Simulation summary

* Sr$_2$SbSnP in P2$_1$/m, No. 11: DFT (PBEsol) harmonic average of the effective mass of holes over crystal directions 1.268 m_e, Hill shear modulus 12.74 GPa, isotropic Young's modulus in the Voigt–Reuss–Hill (VRH) scheme 33.96 GPa, Poisson's ratio (Voigt–Reuss–Hill average) 0.333, longitudinal sound speed in the polycrystalline material 3.332 km s⁻¹
* LaBiO$_4$ in C2/c, No. 15: DFT (PBEsol) (remark: doubtful) harmonic average of the effective mass of holes over crystal directions 2.221 m_e
* K$_2$CaSnS$_4$ in P2/m, No. 10: r2SCAN meta-GGA harmonic average of the effective mass of holes over crystal directions 0.672 m_e
* BeZnCd$_2$S$_4$ in P$\bar{4}$2m, No. 111: r2SCAN meta-GGA harmonic average of the effective mass of holes over crystal directions 0.478 m_e, ω$_{max}$(Γ) of the simulation cell 463.3 1/cm
* ScBa2TaO6 in Amm2: MS1 (remark: doubtful) harmonic average of the effective mass of holes over crystal directions 1.692 m_e
* ordered AlP$_{0.2}$Sb$_{0.8}$ in I$\bar{4}$, No. 82: DFT (PBEsol) harmonic average of the effective mass of holes over crystal directions 0.231 m_e, Hill shear modulus 31.37 GPa, isotropic Young's modulus in the Voigt–Reuss–Hill (VRH) scheme 79.97 GPa, C11 94.73 GPa, C12 38.04 GPa
* CuScCl$_4$ in I$\bar{4}$, No. 82: r2SCAN meta-GGA (remark: doubtful: two programs disagree under PBEsol) harmonic average of the effective mass of holes over crystal directions 7.914 m_e
* BeCdSSe in Pmm2: LDA (VWN) harmonic average of the effective mass of holes over crystal directions 0.323 m_e
* Cs$_2$ThPbSeS$_3$ in Pm, No. 6: r2SCAN meta-GGA (remark: doubtful) harmonic average of the effective mass of holes over crystal directions 0.574 m_e
* Bi$_3$SbSSeTe$_4$ in Cm, No. 8: r2SCAN+D3(BJ) harmonic average of the effective mass of holes over crystal directions 0.406 m_e, ω$_{max}$(Γ) of the simulation cell 203.5 1/cm
* PbMg$_3$Zn$_2$Se$_6$ in Cm, No. 8: HSE06 hybrid DFT harmonic average of the effective mass of holes over crystal directions 1.116 m_e
* Ga$_4$B$_3$P$_7$ in R3m, No. 160: r2SCAN meta-GGA harmonic average of the effective mass of holes over crystal directions 0.256 m_e